Computed values

formula, space group, method, surface energy [J/m²]
(001) Cs2Au3 surface, Immm, r²SCAN+rVV10, 0.28